DFT results

With HSE06, we obtain for HfTiNi4 (space group F-43m) a calculated band gap of 0.00 eV.
With PET-MAD-S 1.6 (machine-learned potential), we obtain for MgZr2O5 (space group Cmcm) a lowest optical phonon at the zone centre (negative if imaginary) of 85.44 cm⁻¹, a mean lattice thermal conductivity at 300 K of 9.395 W/(m K) and a mean lattice thermal conductivity at 300 K with a single isotope of each element of 9.476 W/(m K).
Calculations on Sr3AlO (space group Pm-3m) with SevenNet-0 (machine-learned potential) (remark: without LO-TO splitting) yield a top optical phonon of 203 cm-1.
With r2SCAN, we obtain for Bi2O2Se (space group I4/mmm) (+2.4% shear strain between [100] and [001]) (remark: without LO-TO splitting) a top optical phonon of 436 cm-1.
With BEEF-vdW, we obtain for PtCu2Al (space group F-43m) a density of states within about 0.2 eV of the Fermi level of 0.324 states/eV per atom, a mean Fermi velocity of 10.12 10⁵ m/s, a Drude plasma energy (mean over directions) of 8.040 eV and a resistivity times mean free path, ρλ (mean over directions) of 7.809 10⁻¹⁶ Ω m².
Calculations on SrLiSi (space group P6_3/mmc) with HSE06 yield an energy of formation of -0.20 eV/atom.
Calculations on Cs2CdGeS4 (space group I-4) with LDA yield a hole mass (harmonic mean over directions) of 1.620 m_e.
With WC, we obtain for Hf2CoSn3 (space group Cmmm) a density of states within about 0.2 eV of the Fermi level of 0.852 states/eV per atom.
Calculations on Au2AgCuIn2 (space group P-4m2) with PET-OMat-S (machine-learned potential) (remark: without LO-TO splitting) yield a top optical phonon of 150 cm-1.
With N12, we obtain for Ta3Nb5Au2 (space group Amm2) a density of states within about 0.2 eV of the Fermi level of 0.916 states/eV per atom.
Calculations on InAl2NP2 (space group Imm2) (at 2 GPa) with PBEsol yield a calculated smallest direct gap of 0.912 eV.
Calculations on half-Heusler NbCoSn with r2SCAN (remark: without LO-TO splitting) yield a top optical phonon of 255 cm-1.
Calculations on CaNiGe (space group P4/nmm) with rSCAN yield a density of states within about 0.2 eV of the Fermi level of 0.684 states/eV per atom.
With r2SCAN, we obtain for Pt6SnPb5 (space group R32) (-1.5% biaxial strain in the (0001) plane) (remark: without LO-TO splitting) a top optical phonon of 170 cm-1.
Calculations on TmBi2S4Br (space group P4/mmm) with PBEsol yield a lowest optical phonon at the zone centre (negative if imaginary) of -30.37 cm⁻¹.
Calculations on BaSr (space group Cmmm) with LDA (remark: without LO-TO splitting) yield a top optical phonon of 95 cm-1.